First-principles data

PtIn$_2$ in Fm$\bar{3}$m, indium-site lead, site fraction 1/16 by DFT (r2SCAN) -> ΔE$_{sub}$ 0.69 eV
HfTiW2As4 in Cm by DFT (LDA) (remark: doubtful: it includes the strain energy of another functional's geometry) -> ΔE$_f$ -0.51 eV per atom
BaIrSnGe in P4/nmm, iridium-site rhodium, site fraction 1/8 by DFT (r2SCAN) -> lattice constant a 4.224 Å, lattice constant c 12.14 Å, average bond length at the dopant site (4 nearest neighbors) 2.461 Å, relative variation of the volume per atom 0.067 %
Hf$_2$ZrTiS$_8$ in Pm, 2D sheet, 2 monolayers by vdW-DF2 -> electron affinity χ 5.66 eV
VSnSe4, S substituting for Se (next to 2 Sn and 1 V) in a sheet, 4.17% S by DFT (r2SCAN) (remark: doubtful: the cells may differ in a second way, such as a distortion that only some of them made, so their differences needn't come from the stated change) -> density of states N(E) averaged over approximately E$_F$ ± 0.4 eV 0.332 states/eV per atom, near-E$_F$ spin polarization 47.68 %, maximum site-projected spin moment 1.558 Bohr magnetons
La$_3$Al$_2$Ga$_2$ in Immm by DFT (r2SCAN) -> density ρ 5.308 g/cm^3, average nearest-neighbor distance 2.851 Å, lattice constant a 4.325 Å, b-axis length 4.560 Å, lattice constant c 19.36 Å, average nearest-neighbor distance around Ga (CN = 2) 2.524 Å
Mg$_2$AgInS$_4$ in I$\bar{4}$2m, magnesium-site gallium, site fraction 1/10 by DFT (r2SCAN) (remark: doubtful: the moment doesn't fit the electron count, so bands are partly filled on this k-mesh) -> computed widest DOS gap near the Fermi level E$_F$ 1.855 eV, computed energy separation between the highest filled and lowest empty states 0.000 eV
calcium monoaluminate (CaAl$_2$O$_4$) in P2$_1$/m, calcium-site lead, site fraction 1/4 by DD-r2SCANH -> computed widest DOS gap near the Fermi level E$_F$ 6.725 eV, computed energy separation between the highest filled and lowest empty states 6.725 eV
In3Se4 in P-43m, S substituting for Se, 1 in 16 by optPBE-vdW -> density of states N(E) averaged over approximately E$_F$ ± 0.4 eV 0.346 states/eV per atom
InGa$_2$Te$_3$ in Cm, 2D sheet, 2 monolayers by r2SCAN+D3(BJ) -> m$_h$* (harmonic average over directions) 0.705 m0
Ta$_2$WMoN$_4$ in P3m1, nitrogen-site phosphorus (next to 6 Ta), site fraction 1/16 by DFT (r2SCAN) -> density of states N(E) averaged over approximately E$_F$ ± 0.4 eV 0.293 states/eV per atom
Hg$_3$Cd$_3$Se$_2$Te$_4$ in Pmm2 by DFT (r2SCAN) -> average volume per atom 33.2 Å^3/atom
Y2IrNi3 in R-3m, Co substituting for Ir, 1 in 4 by BLYP -> density of states N(E) averaged over approximately E$_F$ ± 0.4 eV 0.849 states/eV per atom, near-E$_F$ spin polarization -5.58 %, total magnetic moment per cell 0.891 Bohr magnetons, maximum site-projected spin moment 0.421 Bohr magnetons
W$_7$Mo in R$\bar{3}$m, neutral molybdenum-site vacancy, cell size N$_{atoms}$ = 32 by N12 (remark: doubtful) -> density of states N(E) averaged over approximately E$_F$ ± 0.4 eV 0.478 states/eV per atom
ReMo2WB8 in Pm by TM (remark: doubtful: it includes the strain energy of another functional's geometry) -> ΔE$_f$ -0.40 eV per atom
YZr$_2$Cu$_9$ in R$\bar{3}$m, neutral copper-site vacancy (site 2 of 3), cell size N$_{atoms}$ = 36 by r2SCAN+SOC -> density of states N(E) averaged over approximately E$_F$ ± 0.4 eV 0.701 states/eV per atom
CuBi$_4$Te$_7$ in P$\bar{3}$m1, bismuth-site titanium (site 2 of 2), site fraction 1/12 by r2SCAN+rVV10+SOC (remark: doubtful: it includes the strain energy of another functional's geometry) -> ΔE$_{sub}$ -1.52 eV
In$_2$Al$_2$N$_3$P in Pm, neutral nitrogen-site vacancy (site 1 of 3), -2.4% biaxial epitaxial strain on (001) (ordered-phase indexing), 32-atom simulation cell, elemental phases as reference by DFT (PBEsol) -> E$_f$ -1.14 eV
Ba2AgSbO6 in I4/m, (100) surface, 5.6 Å film by HSE03 (remark: doubtful: it includes the strain energy of another functional's geometry) -> E$_{surf}$ 0.84 J m-2
RuPt2Ni2Al5 in P4mm, Sn substituting for Al (site 2 of 5), 4% Sn by DFT (r2SCAN) -> density of states N(E) averaged over approximately E$_F$ ± 0.4 eV 0.355 states/eV per atom
Lu$_3$Pd$_4$ in R$\bar{3}$, neutral lutetium-site vacancy, cell size N$_{atoms}$ = 28 by HISS -> density of states N(E) averaged over approximately E$_F$ ± 0.4 eV 0.345 states/eV per atom
Ti3Nb2C4 in C2/m, (001) surface, 13.1 Å film by DFT (LDA) (remark: doubtful: it includes the strain energy of another functional's geometry) -> E$_{surf}$ 2.87 J m-2
yttrium disilicide (YSi$_2$) in P6/mmm, (10$\bar{1}$1) slab, 15.7-Å-thick slab by DFT (r2SCAN) -> density of states N(E) averaged over approximately E$_F$ ± 0.2 eV 0.496 states/eV per atom
MoSi2-type Ti$_2$Pd in I4/mmm, titanium-site silicon, site fraction 1/18 by DFT (PBEsol) -> ΔE$_{sub}$ -0.66 eV